Calculated properties

compound & case & theory & remark & mean bond length of Cl bound to 3 cations (at the face with the lower vacuum level) [Å] & mean Bader charge of Cl bound to 3 cations (at the face with the lower vacuum level) [e] & mean bond length of O bound to 4 cations (at the face with the lower vacuum level) [Å] & mean Bader charge of O bound to 4 cations (at the face with the lower vacuum level) [e] & mean bond length of OH bound to 3 cations (at the face with the lower vacuum level) [Å] & mean Bader charge of OH bound to 3 cations (at the face with the lower vacuum level) [e] \\
\hline
4-cation-layer (0001) free-standing slab of La$_{2}$O$_{3}$ in the hexagonal P-3m1 phase & 3 HCl adsorbed per side per 53 Å², (2×2) surface unit cell, indices of the 3.9 × 3.9 × 6.1 Å bulk cell & r2SCAN+rVV10 & not checked against measurements; the film left that phase as it relaxed, and what it became depends on the search; the phase may yet survive in DFT; sensitive to the arrangement of H & 2.97 & -0.75 & 2.46 & -1.35 & 2.54 & -0.73 \\